DFT results

| crystal | space group | method | width of the hyperbolic frequency range [eV] | mean imaginary part of the interband dielectric function from 800 to 2500 nm |
|---|---|---|---|---|
| AgGa6Sn | P-1 | DFT-r2SCAN | 0.00 | 63 |